Calculated properties

* Al5Ba5P (P-6m2), neutral vacant barium site (VBa) (9-fold site), 44-atom cell: rVV10 electronic DOS in a window of about ±0.4 eV centered on the Fermi energy 0.388 states/eV per atom
* Lu5OSn3 (Fmmm): DFT (PBEsol) electronic DOS in a window of about ±0.4 eV centered on the Fermi energy 0.586 states/eV per atom